Computed values

According to r2SCAN, a Ga atom (with a share of the trapped electrons; neighbours O at 1.86, 1.92 and 1.96 Å; nearest metal Ga at 2.49 Å; 1.59 Å from the defect) at an O vacancy (charge 0; the missing O was bonded to 3 Ga; nearest metals Ga at 1.6 Å, Ga at 1.6 Å, Ga at 1.9 Å, Ga at 3.4 Å and Ga at 3.5 Å) in glassy Ga2O3 (remark: not checked against measurements; a learned potential made the glass; with the core hole its sign may differ) has an initial-state Ga 1s core-level binding energy shift relative to the Ga average in the defect-free film of 0.41 eV and a Ga 1s binding energy shift without final-state effects, relative to the same atom in the absence of the defect of 0.14 eV.
At the r2SCAN level, a Ga atom (bonded to 4 O; 3.23 Å from the defect) at interstitial H (charge -1; as H on metal; nearest metals In at 1.8 Å, Zn at 2.0 Å, Ga at 2.9 Å, Ga at 3.0 Å and Ga at 3.2 Å) in glassy InGaZnO4 (remark: not checked against measurements; a learned potential made the glass; usually not the lowest form at this charge; includes a lasting rearrangement of the glass; without the cell's charged background, about 0.2 eV higher per unit of positive charge; with the core hole its sign may differ) shows an initial-state Ga 1s core-level binding energy shift relative to the Ga average in the defect-free film of 0.00 eV and a Ga 1s binding energy shift without final-state effects, relative to the same atom in the absence of the defect of -0.21 eV.
At the r2SCAN level, a Ga atom (bonded to 5 O; 3.72 Å from the defect) at an O vacancy holding two H (charge 0; as two H on metals; the missing O was bonded to 3 Ga; nearest metals Ga at 1.6 Å, Ga at 2.0 Å, Ga at 2.1 Å, Ga at 3.5 Å and Ga at 3.5 Å) in amorphous Ga-Zn oxide (Ga:Zn = 5:1) (remark: not checked against measurements; a learned potential made the glass; with the core hole its sign may differ) shows an initial-state Ga 1s core-level binding energy shift relative to the Ga average in the defect-free film of -0.33 eV and a Ga 1s binding energy shift without final-state effects, relative to the same atom in the absence of the defect of -0.39 eV.
According to r2SCAN, a Ga atom (bonded to 4 O; 3.93 Å from the defect) at an O vacancy holding one H (charge +1; as H on metal; the missing O was bonded to 2 Ga and 1 Zn; nearest metals Ga at 1.7 Å, Zn at 1.8 Å, Ga at 3.0 Å, Zn at 3.5 Å and Zn at 3.5 Å) in non-crystalline Ga-Zn oxide of metal composition Ga:Zn = 1:5 (remark: not checked against measurements; a learned potential made the glass; includes a lasting rearrangement of the glass; without the cell's charged background, about 0.2 eV higher per unit of positive charge; with the core hole its sign may differ) has an initial-state Ga 1s core-level binding energy shift relative to the Ga average in the defect-free film of 0.00 eV and a Ga 1s binding energy shift without final-state effects, relative to the same atom in the absence of the defect of -0.23 eV.
At the r2SCAN level, a Ga atom (bonded to 5 O; 3.75 Å from the defect) at an O vacancy (charge +2; the missing O was bonded to 1 In and 3 Ga; nearest metals In at 2.0 Å, Ga at 2.2 Å, Ga at 2.4 Å, Ga at 2.8 Å and Ga at 3.3 Å) in amorphous In-Ga oxide (In:Ga = 1:5) (remark: not checked against measurements; a learned potential made the glass; includes a lasting rearrangement of the glass; without the cell's charged background, about 0.2 eV higher per unit of positive charge; with the core hole its sign may differ) shows an initial-state Ga 1s core-level binding energy shift relative to the Ga average in the defect-free film of 0.47 eV and a Ga 1s binding energy shift without final-state effects, relative to the same atom in the absence of the defect of 0.27 eV.
According to r2SCAN, a Ga atom (bonded to 5 O; 2.97 Å from the defect) at interstitial H (charge +1; as a hydroxyl; nearest metals Ga at 2.5 Å, In at 2.7 Å, Zn at 2.7 Å, In at 2.9 Å and Ga at 2.9 Å) in amorphous oxide with a metal composition of In:Ga:Zn = 1:2:1 (remark: not checked against measurements; a learned potential made the glass; without the cell's charged background, about 0.2 eV higher per unit of positive charge; with the core hole its sign may differ) has an initial-state Ga 1s core-level binding energy shift relative to the Ga average in the defect-free film of -0.15 eV and a Ga 1s binding energy shift without final-state effects, relative to the same atom in the absence of the defect of -0.03 eV.
According to r2SCAN, a Ga atom (bonded to 4 O; 3.32 Å from the defect) at an O vacancy holding one H (charge +1; as H on metal; the missing O was bonded to 2 In and 1 Ga; nearest metals Ga at 1.6 Å, In at 2.2 Å, In at 2.6 Å, In at 3.2 Å and In at 3.6 Å) in amorphous oxide with a metal composition of In:Ga:Zn = 3:1:1 (remark: not checked against measurements; a learned potential made the glass; without the cell's charged background, about 0.2 eV higher per unit of positive charge; with the core hole its sign may differ) has an initial-state Ga 1s core-level binding energy shift relative to the Ga average in the defect-free film of 0.03 eV and a Ga 1s binding energy shift without final-state effects, relative to the same atom in the absence of the defect of 0.06 eV.
At the r2SCAN level, a Ga atom (bonded to 4 O; 2.51 Å from the defect) at interstitial H (charge -1; as a hydroxyl; nearest metals Ga at 2.5 Å, Zn at 2.5 Å, Ga at 2.6 Å, In at 3.0 Å and Zn at 3.4 Å) in amorphous oxide with a metal composition of In:Ga:Zn = 1:3:2 (remark: not checked against measurements; a learned potential made the glass; metals trap two of the electrons, and in HSE06 such forms are almost never as stable as charge +1; without the cell's charged background, about 0.2 eV higher per unit of positive charge; with the core hole its sign may differ) shows an initial-state Ga 1s core-level binding energy shift relative to the Ga average in the defect-free film of 0.45 eV and a Ga 1s binding energy shift without final-state effects, relative to the same atom in the absence of the defect of -0.01 eV.
According to r2SCAN, a Ga atom (bonded to 4 O; 3.44 Å from the defect) at an O vacancy holding one H (charge +1; as H on metal; the missing O was bonded to 2 In and 2 Zn; nearest metals Zn at 1.9 Å, In at 2.1 Å, In at 2.5 Å, Zn at 3.0 Å and Ga at 3.4 Å) in amorphous oxide with a metal composition of In:Ga:Zn = 1:1:2 (remark: not checked against measurements; a learned potential made the glass; without the cell's charged background, about 0.2 eV higher per unit of positive charge; with the core hole its sign may differ) has an initial-state Ga 1s core-level binding energy shift relative to the Ga average in the defect-free film of 0.26 eV and a Ga 1s binding energy shift without final-state effects, relative to the same atom in the absence of the defect of 0.14 eV.
According to r2SCAN, a Ga atom (with a share of the trapped electrons; neighbours O at 1.87, 1.87 and 1.90 Å; nearest metal Ga at 2.58 Å; 1.6 Å from the defect) at an O vacancy (charge 0; the missing O was bonded to 1 In and 2 Ga; nearest metals Ga at 1.6 Å, Ga at 1.9 Å, In at 2.0 Å, Ga at 3.2 Å and In at 3.2 Å) in non-crystalline In-Ga oxide of metal composition In:Ga = 3:1 (remark: not checked against measurements; a learned potential made the glass; with the core hole its sign may differ) has an initial-state Ga 1s core-level binding energy shift relative to the Ga average in the defect-free film of 0.30 eV and a Ga 1s binding energy shift without final-state effects, relative to the same atom in the absence of the defect of 0.29 eV.
According to r2SCAN, a Ga atom (with a share of the trapped electrons; neighbours O at 1.89, 1.91 and 1.96 Å; nearest metal Zn at 2.38 Å; 5.68 Å from the defect) at interstitial H (charge -1; as a hydroxyl; nearest metals Zn at 2.4 Å, Ga at 2.5 Å, Zn at 2.5 Å, Zn at 2.5 Å and Ga at 3.0 Å) in non-crystalline Ga-Zn oxide of metal composition Ga:Zn = 1:2 (remark: not checked against measurements; a learned potential made the glass; metals trap two of the electrons, and in HSE06 such forms are almost never as stable as charge +1; without the cell's charged background, about 0.2 eV higher per unit of positive charge; with the core hole its sign may differ) has an initial-state Ga 1s core-level binding energy shift relative to the Ga average in the defect-free film of -0.60 eV and a Ga 1s binding energy shift without final-state effects, relative to the same atom in the absence of the defect of -0.86 eV.
According to r2SCAN, a Ga atom (bonded to 5 O; to 4 O without the defect; 3.33 Å from the defect) at an O vacancy holding one H (charge +1; as H on metal; the missing O was bonded to 4 In; nearest metals In at 2.0 Å, In at 2.3 Å, In at 2.4 Å, In at 2.4 Å and In at 3.4 Å) in amorphous oxide with a metal composition of In:Ga:Zn = 3:1:2 (remark: not checked against measurements; a learned potential made the glass; the structure isn't a minimum in HSE06; includes a lasting rearrangement of the glass; without the cell's charged background, about 0.2 eV higher per unit of positive charge; with the core hole its sign may differ) has an initial-state Ga 1s core-level binding energy shift relative to the Ga average in the defect-free film of 0.04 eV and a Ga 1s binding energy shift without final-state effects, relative to the same atom in the absence of the defect of 0.11 eV.